r²SCAN run on tetragonal Zr3Cu4Sn4 (I-42m) finished: calculated electronic band gap = 0.00 eV
r²SCAN run on cubic Pt6Cu2B (Fm-3m) finished: calculated electronic band gap = 0.00 eV
r²SCAN run on monoclinic Sr6Pd3Ga (P2_1/m) finished: calculated electronic band gap = 0.00 eV
HSE06 run on cubic CoMnCr4S8 (F-43m) finished: calculated electronic band gap = 1.97 eV
HSE06 run on Ba2InSnO6 (Fm-3m) finished: calculated electronic band gap = 0.00 eV
HSE06 run on Cr2Se3 (C2/m) finished: calculated electronic band gap = 0.00 eV
HSE06 run on Cd2MnPaO6 (P-1) finished: calculated electronic band gap = 3.13 eV
HSE06 run on tetragonal RbLi2NbS4 (I-42m) finished: calculated electronic band gap = 3.07 eV
HSE06 run on triclinic Ba2GaF8 (P-1) finished: calculated electronic band gap = 0.00 eV
HSE06 run on triclinic C4H16B5NO11 (P1) finished: calculated electronic band gap = 7.26 eV
HSE06 run on trigonal MgMnBr6 (P-31m) finished: calculated electronic band gap = 1.07 eV
r²SCAN run on cubic Hf6InSn (Pm-3) finished: calculated electronic band gap = 0.00 eV
r²SCAN run on monoclinic K3AuO3 (P2_1/c) finished: calculated electronic band gap = 2.19 eV
HSE06 run on cubic K2NaMoF6 (Fm-3m) finished: calculated electronic band gap = 4.30 eV
HSE06 run on orthorhombic CsCrPuS3 (Cmcm) finished: calculated electronic band gap = 0.54 eV
HSE06 run on orthorhombic LiC4PN4F2 (Pbcm) finished: calculated electronic band gap = 7.42 eV
r²SCAN run on orthorhombic Y2MgCu2 (Cmmm) finished: calculated electronic band gap = 0.00 eV
HSE06 run on triclinic C21H34O4SSi (P1) finished: calculated electronic band gap = 4.94 eV
r²SCAN run on orthorhombic AgInGaSn (Pmm2) finished: calculated electronic band gap = 0.00 eV
HSE06 run on Ni9S8 (C222) finished: calculated electronic band gap = 0.00 eV
HSE06 run on trigonal NaNpOsO6 (P-31c) finished: calculated electronic band gap = 1.89 eV
r2SCAN+rVV10 run on triclinic CdAl2Te2Se2 (P1) finished: calculated electronic band gap = 2.22 eV
HSE06 run on monoclinic FeBAs2O6 (C2/c) finished: calculated electronic band gap = 3.17 eV
r²SCAN run on monoclinic Ba2UBe2As4 (C2/m) finished: calculated electronic band gap = 0.00 eV
HSE06 run on rhombohedral Ag6CrF12 (R-3) finished: calculated electronic band gap = 0.20 eV
r²SCAN run on Mg2SnNb2O8 (C2/c) finished: calculated electronic band gap = 2.63 eV
HSE06 run on monoclinic Rb8Au2O3 (C2/m) finished: calculated electronic band gap = 1.79 eV
HSE06 run on tetragonal NH4Sb4F13 (I-4) finished: calculated electronic band gap = 6.07 eV
HSE06 run on monoclinic Cu2UO2(PO4)2 (C2/m) finished: calculated electronic band gap = 4.04 eV
HSE06 run on tetragonal CaFeRuAs2 (I-4m2) finished: calculated electronic band gap = 0.00 eV
HSE06 run on rhombohedral Na4Sm3TmS8 (R-3m) (remark: 4f levels left out) finished: calculated electronic band gap = 3.09 eV
r²SCAN run on MgPd2In2 (P-3m1) finished: calculated electronic band gap = 0.00 eV